Within B2GP-PLYP-D3(BJ)//ωB97X-D3(BJ), the electron-induced dipolar dissociation of gaseous BFI into F⁻ and BI⁺ (remark: not checked against measurements) is found to have a thermodynamic threshold (T = 0 K) of 11.41 eV.
the gas-phase dissociative ionization e⁻ + Fe(C4H6)(CO)3 → Fe(CO)3⁺ + 1,3-C4H6 + 2 e⁻ (ligand: butadiene) was studied in PBE0-D3(BJ)//ωB97X-D3(BJ) (remark: not checked against measurements), where its thermodynamic threshold (T = 0 K) equals 9.34 eV.
Within B2GP-PLYP-D3(BJ)//ωB97X-D3(BJ), the gas-phase ion-pair formation e⁻ + SiH2(NEt2) → SiH(NEt2)⁺ + H⁻ + e⁻ (remark: not checked against measurements) is found to have a thermodynamic threshold (T = 0 K) of 9.31 eV.
Within ωB97M-V//ωB97X-D3(BJ), the gas-phase ion-pair formation e⁻ + Mo(CO)4(CNMe) → Mo(CO)3(CNMe)⁻ + CO⁺ + e⁻ (CNMe: methyl isocyanide) (remark: not checked against measurements) is found to have a thermodynamic threshold (T = 0 K) of 14.66 eV.
Within PBE0-D3(BJ)//ωB97X-D3(BJ), the gas-phase ion-pair formation e⁻ + BCl3(NCMe) → BCl3⁻ + MeCN⁺ + e⁻ (NCMe: acetonitrile) (remark: not checked against measurements) is found to have a thermodynamic threshold (T = 0 K) of 11.60 eV.
Within B2GP-PLYP-D3(BJ)//ωB97X-D3(BJ), the electron-induced dipolar dissociation of gaseous BBr$_2$I into Br⁻ and BBrI⁺ (remark: not checked against measurements) is found to have a thermodynamic threshold (T = 0 K) of 7.80 eV.
the gas-phase dissociative ionization e⁻ + Mo(allyl)(CO)2 → Mo(CO)2 + allyl⁺ + 2 e⁻ was studied in r2SCAN-D4//ωB97X-D3(BJ) (remark: not checked against measurements; a ground state's spin is unsure), where its thermodynamic threshold (T = 0 K) equals 11.11 eV.
Within B2GP-PLYP-D3(BJ)//ωB97X-D3(BJ), the gas-phase dissociative electron attachment e⁻ + InCl(OtBu) → In(OtBu)⁻ + Cl (remark: not checked against measurements) is found to have a thermodynamic threshold (T = 0 K) of 1.86 eV.
the gas-phase dissociative ionization e⁻ + SnMe2Cl2 → SnMe2Cl + Cl⁺ + 2 e⁻ was studied in r2SCAN-D4//ωB97X-D3(BJ) (remark: not checked against measurements), where its thermodynamic threshold (T = 0 K) equals 17.02 eV.
Within r2SCAN-D4//ωB97X-D3(BJ), the gas-phase electron-impact dissociative ionization e + SnF$_3$(OH) → SnF$_3$⁺ + OH + 2e (remark: not checked against measurements) is found to have a thermodynamic threshold (T = 0 K) of 13.67 eV.
the electron-induced dipolar dissociation of gaseous HfH$_4$ into H⁻ and HfH$_3$⁺ was studied in r2SCAN-D4//ωB97X-D3(BJ) (remark: not checked against measurements), where its thermodynamic threshold (T = 0 K) equals 10.04 eV.
the gas-phase dissociative ionization e⁻ + Ge(CH2SiMe3)Cl3 → GeCl3⁺ + CH2SiMe3 + 2 e⁻ was studied in ωB97M-V//ωB97X-D3(BJ) (remark: not checked against measurements), where its thermodynamic threshold (T = 0 K) equals 11.91 eV.
the electron-induced loss of a singly charged fluorine cation from gas-phase CF$_3$OCH$_3$ leaving neutral CH$_3$OCF$_2$ and 2 free electrons (parent molecule: methyl trifluoromethyl ether) was studied in r2SCAN-D4//ωB97X-D3(BJ), where its thermodynamic threshold (T = 0 K) equals 22.83 eV.
the gas-phase ion-pair formation e⁻ + Ru(CO)2(NH3) → Ru(CO)2⁻ + NH3⁺ + e⁻ was studied in r2SCAN-D4//ωB97X-D3(BJ) (remark: not checked against measurements), where its thermodynamic threshold (T = 0 K) equals 9.89 eV.
Within r2SCAN-D4//ωB97X-D3(BJ), dissociative ionization of gas-phase CF$_2$BrCF$_2$Br by electron impact to give CF$_2$BrCF$_2$⁺ + Br + 2e⁻ (parent molecule: 1,2-dibromotetrafluoroethane) is found to have a thermodynamic threshold (T = 0 K) of 11.50 eV.
Within r2SCAN-D4//ωB97X-D3(BJ), the gas-phase dissociative electron attachment e⁻ + SiH3(NMe2) → SiH3 + NMe2⁻ (remark: not checked against measurements) is found to have a thermodynamic threshold (T = 0 K) of 3.04 eV.
the gas-phase ion-pair formation e⁻ + P2H4 → PH2⁺ + PH2⁻ + e⁻ (parent molecule: diphosphane) was studied in r2SCAN-D4//ωB97X-D3(BJ) (remark: not checked against measurements), where its thermodynamic threshold (T = 0 K) equals 11.30 eV.
dissociative ionization of gas-phase H$_2$CN by electron impact to give CH$_2$⁺ + N + 2e⁻ (parent molecule: methaniminyl radical) was studied in B2GP-PLYP-D3(BJ)//ωB97X-D3(BJ) (remark: not checked against measurements), where its thermodynamic threshold (T = 0 K) equals 16.55 eV.
Within ωB97M-V//ωB97X-D3(BJ), the gas-phase dissociative ionization e⁻ + GaH2(OSiMe3) → GaH2⁺ + OSiMe3 + 2 e⁻ (remark: not checked against measurements) is found to have a thermodynamic threshold (T = 0 K) of 11.68 eV.
Within PBE0-D3(BJ)//ωB97X-D3(BJ), the gas-phase ion-pair formation e⁻ + PMe3 → PMe2⁺ + CH3⁻ + e⁻ (remark: not checked against measurements) is found to have a thermodynamic threshold (T = 0 K) of 11.07 eV.
Within B2GP-PLYP-D3(BJ)//ωB97X-D3(BJ), the gas-phase dissociative ionization e⁻ + SnH3(tBu) → SnH3⁺ + tBu + 2 e⁻ (remark: not checked against measurements) is found to have a thermodynamic threshold (T = 0 K) of 10.10 eV.
Within ωB97M-V//ωB97X-D3(BJ), the gas-phase dissociative electron attachment e⁻ + SnCl3(OEt) → SnCl3⁻ + OEt (remark: not checked against measurements; a structure keeps a stray imaginary mode) is found to have a thermodynamic threshold (T = 0 K) of -1.06 eV.
the gas-phase ion-pair formation e⁻ + Mo(cod)(CO) → Mo(CO)⁻ + cod⁺ + e⁻ (cod: 1,5-cyclooctadiene) was studied in r2SCAN-D4//ωB97X-D3(BJ) (remark: not checked against measurements; the double hybrid and the other functionals disagree; a ground state's spin is unsure), where its thermodynamic threshold (T = 0 K) equals 10.31 eV.
the gas-phase dissociative ionization e⁻ + InMe2(OMe) → InMe2 + OCH3⁺ (rearranged) + 2 e⁻ was studied in ωB97M-V//ωB97X-D3(BJ) (remark: not checked against measurements), where its thermodynamic threshold (T = 0 K) equals 10.52 eV.